DFT results

Formula & Symmetry & Method & Effective mass of electrons [mₑ] \\
\hline
Zr$_{2}$PbBaO$_{6}$ & #25 & RPBE & 0.70 \\